| formula | space group | measured | theory | remark | ΔHf [eV/atom] |
|---|---|---|---|---|---|
| SnO2 | P63/mmc | SnO2 (P42/mnm): formation enthalpy -590 kJ/mol, or -2.04 eV/atom | PBE+D3(BJ) | doubtful: it includes the strain energy of another functional's geometry | -1.04 |
| hexagonal vanadium tungsten selenide (VWSe4) | P-6m2, No. 187 | - | DFT (PBE) | doubtful: it includes the strain energy of another functional's geometry | -0.61 |
| monoclinic SnGeSi | Cm, No. 8 | - | DFT (PBE) | - | 0.07 |
| PtAgCuAl | Pmmm | - | DFT-LDA | doubtful: it includes the strain energy of another functional's geometry | -0.37 |
| rhombohedral silver thallium selenide (AgTlSe2) | R3m, No. 160 | - | vdW-DF-cx | doubtful: it includes the strain energy of another functional's geometry | -0.05 |
| rhombohedral CdRb2Se2O6 | R-3m, No. 166 | - | r2SCAN meta-GGA | - | -1.44 |
| rhombohedral Pt3CoAl4 intermetallic | R3, No. 146 | - | DFT (PBEsol) | - | -0.88 |
| SrCa3Zn2As4 | Amm2 | - | r2SCAN meta-GGA | - | -1.00 |